Calculated properties

r2SCAN+rVV10 run on polar Pca2₁ ZrO₂ containing Mg on 3.12% of cation sites together with compensating O-site vacancies on 1.56% of O sites, polar-phase (111) in-plane lattice, ε∥ = +1%, this phase in its lowest-energy epitaxial orientation, single quasirandom Zr₃₁MgO₆₃ supercell finished: effective CN of Mg = 5.4, average bond length lav of Mg = 2.113 Å, effective CN of Zr = 6.6, average bond length lav of Zr = 2.148 Å, effective CN of O = 3.4, average bond length lav of O = 2.147 Å